compound & system & theory & remark & result \\
\hline
Fd-3m TiW(110) [bcc (110)] on I-42d CuAlS2(110) & - & r2SCAN+rVV10 with HSE06 band edges & this method failed a lab check: a barrier's change between two metals on one substrate & barrier height Φ$_{Bn}$ 1.19 eV; barrier height Φ$_{Bp}$ 1.94 eV \\
TiGe2 on InGaP2(001) & - & DFT (r2SCAN) & - & specific interfacial energy 0.68 J m⁻² \\
V$_{3}$Si on top of Si(001), with S segregated at the interface & - & DFT (r2SCAN) & - & specific interfacial energy 0.90 J m⁻² \\
FeP$_{2}$(010)/Na$_{2}$PtO$_{2}$(011) & - & r2SCAN+rVV10 with HSE06 band edges & - & valence band offset of FeP$_{2}$ with respect to Na$_{2}$PtO$_{2}$ -0.54 eV; conduction band offset of FeP$_{2}$ with respect to Na$_{2}$PtO$_{2}$ -2.11 eV \\
Pnma Sr2Si(001) on P-3m1 La2O2S(01-11) & - & r2SCAN+rVV10 & - & work of separation W$_{sep}$ 0.64 J m⁻²; shortest interatomic distance across the interface 2.39 Å; interface dipole potential -0.13 eV \\
YScO$_{3}$/LaSc$_{0.5}$Al$_{0.5}$O$_{3}$ interface, (001) orientation, at the in-plane lattice constant of YScO$_{3}$ & - & a dielectric-dependent hybrid with spin–orbit coupling & this method failed a lab check: barrier for electrons & conduction band offset of LaSc0.5Al0.5O3 with respect to YScO3 -0.410 eV \\
Al$_{0.5}$Ga$_{0.5}$As/GaAs(001) heterojunction with an interfacial F interstitial & 1.56×10¹⁴ cm⁻² & hybrid DFT (HSE06) & - & interstitial energy in the GaAs interior with respect to the main interface site 0.87 eV; relative energy of the interface interstitial (main interface site as zero) 0.00 eV; interstitial energy in the Al$_{0.5}$Ga$_{0.5}$As interior with respect to the main interface site 0.06 eV \\
TiN(001)/MgO(110) & - & r2SCAN+rVV10 with HSE06 band edges & - & barrier height Φ$_{Bn}$ 2.39 eV \\
PdCoO$_{2}$ on top of α-Ga$_{2}$O$_{3}$(0001) & - & DFT (r2SCAN) & - & specific interfacial energy 0.08 J m⁻² \\
ZrAl$_{3}$(101)/Hf$_{5}$Ge$_{3}$(10$\bar{1}$1) & - & r2SCAN+rVV10 & - & work of separation W$_{sep}$ 3.13 J m⁻²; shortest interatomic distance across the interface 2.53 Å; ΔΦ (ZrAl$_{3}$ relative to Hf$_{5}$Ge$_{3}$) 0.97 eV \\
La_Ti substitutional defect at the Ti$_{3}$SiC$_{2}$(0001)//4H-SiC(0001) interface & 3.05×10¹⁴ cm⁻² & DFT (r2SCAN) & the cell has a built-in field; a lone dopant may differ; an idealized interface; this method failed its lab check on Si and Ge & barrier height for electrons (Φ$_{B}$,n) 1.55 eV; Schottky barrier height for holes 1.05 eV \\
VNi$_{2}$Ga on top of AlN(10$\bar{1}$0) & - & DFT (r2SCAN) & - & specific interfacial energy 2.13 J m⁻² \\
amorphous SiN$_{0.52}$O$_{1.22}$ on SiGe & - & DFT (r2SCAN) & a learned potential made the glass; this method failed its lab check & insulator mass density ρ 2.412 g/cm3; high-frequency dielectric constant of the insulator 2.592 \\
crystalline Ta$_{3}$Pt on an amorphous ZrO$_{2}$ substrate, with 2 O/nm² at the interface & - & DFT (r2SCAN) & a learned potential made the glass & Φ$_{m}$,vac (separated metal slab) 4.851 eV; unrelaxed W$_{ad}$ 3.991 J m⁻² \\
cubic CdS(110)/InAs(110) & - & r2SCAN+rVV10 with HSE06 band edges & - & valence band offset of CdS with respect to InAs -1.31 eV \\
2D heterostructure ZrS$_{2}$/PtSeTe & - & r2SCAN+rVV10 & unreliable, as it has next to no gap & E$_{bind}$ 14.81 meV Å⁻²; interlayer distance d 3.50 Å; interface dipole energy 0.347 eV \\